When tetragonal RuNiAl3 (space group I4mm, tetragonal) (+1% biaxial strain in the (110) plane) is calculated with SevenNet-l3i5 (machine-learned potential), the ΔE vs. the undeformed cell is 1.846 meV atom⁻¹ and the average in-plane stress (σ_xx + σ_yy)/2 (tensile > 0) is 2.198 GPa.

When orthorhombic Pb2ZrGeO6 (space group Amm2, orthorhombic) (-3.6% biaxial strain in the (100) plane) is calculated with revPBE, the ΔE vs. the undeformed cell is 12.33 meV atom⁻¹ and the average in-plane stress (σ_xx + σ_yy)/2 (tensile > 0) is -4.150 GPa.

We ran GFN1-xTB (tight binding) on rhombohedral SiC4 (space group R3m, rhombohedral) (-1% biaxial strain in the (0001) plane) and found that its ΔE vs. the undeformed cell is 3.598 meV atom⁻¹ and its average in-plane stress (σ_xx + σ_yy)/2 (tensile > 0) is -7.677 GPa.

When orthorhombic Pb3CdTe4 (space group Imma, orthorhombic) (-0.8% biaxial strain in the (100) plane) is calculated with PET-OMAD-S (machine-learned potential), the ΔE vs. the undeformed cell is 1.563 meV atom⁻¹ and the average in-plane stress (σ_xx + σ_yy)/2 (tensile > 0) is -1.009 GPa.

We ran DFT-PBEsol on rhombohedral ordered Sn0.75Ge0.25Te (space group R3m, rhombohedral) (+2.4% biaxial strain in the (10-10) plane) and found that its ΔE vs. the undeformed cell is 6.397 meV atom⁻¹ and its average in-plane stress (σ_xx + σ_yy)/2 (tensile > 0) is 1.436 GPa.

When rhombohedral Pb2ZrSnO6 (space group R3m, rhombohedral) (+1.6% biaxial strain in the (0001) plane, other dimensions held) is calculated with MACE-MPA-0 (machine-learned potential), the ΔE vs. the undeformed cell is 6.838 meV atom⁻¹ and the average in-plane stress (σ_xx + σ_yy)/2 (tensile > 0) is 4.448 GPa.

When orthorhombic NbW (space group Cmmm, orthorhombic) (+0.75% uniaxial strain along [010]) is calculated with PET-OMat-S (machine-learned potential), the ΔE vs. the undeformed cell is 0.430 meV atom⁻¹ and the applied uniaxial stress (σ > 0 for tension) is 1.114 GPa.

We ran GFN1-xTB (tight binding) on monoclinic CoNi3Si8 (space group C2/m, monoclinic) (+1% biaxial strain in the (100) plane) and found that its ΔE vs. the undeformed cell is 1.355 meV atom⁻¹ and its average in-plane stress (σ_xx + σ_yy)/2 (tensile > 0) is 1.416 GPa.